Simulation summary

F-43m InSb(110) covered by R3m NiS(02-21) / r2SCAN+rVV10 with HSE06 band edges (remark: this method failed a lab check: a barrier's change between two metals on one substrate) / Schottky barrier height for electrons: -0.12 eV / Schottky barrier height for holes: 0.21 eV
R-3m RbHoSe₂(0001) grown on P-3m1 SrZn₂As₂(0001) / r2SCAN+rVV10 with HSE06 band edges (remark: 4f levels left out) / valence-band edge of RbHoSe₂ above that of SrZn₂As₂: 1.02 eV / conduction-band edge of RbHoSe₂ above that of SrZn₂As₂: 2.49 eV
Mo on AlGaN2(000-1) / r2SCAN meta-GGA / energy per unit interface area: 2.01 J/m^2
F-43m BeS(110) on I-42d CuInS₂(101) / r2SCAN+rVV10 / ideal work of separation (W_sep): 0.78 J/m^2 / shortest interatomic distance across the interface: 2.05 Å / potential step due to the interface dipole: -0.61 eV
R3m MoS₂(0001) grown on C2/c SnNb₂O₆(100) / r2SCAN+rVV10 with HSE06 band edges / valence-band edge of MoS₂ above that of SnNb₂O₆: -0.05 eV / conduction-band edge of MoS₂ above that of SnNb₂O₆: -1.12 eV
Pm-3m AuZn(110) on Imma Zn₂SnO₄(100) [spinel (110)] / r2SCAN+rVV10 (remark: this method failed a lab check: work of separation) / ideal work of separation (W_sep): 1.49 J/m^2
ZrO₂(110) (polar orthorhombic hafnia type)–Ag(001) interface / r2SCAN+rVV10 / interfacial distance: 2.29 Å
I4/mmm TiAl3(001) on C2/m Ga2O3(100) / r2SCAN+rVV10 / shortest interatomic distance across the interface: 1.94 Å / potential step due to the interface dipole: 0.35 eV